Computed values

According to PBEsol, a Ge-for-Ga substitution in rocksalt GaTe (1 in 27) has a substitution energy of 0.34 eV.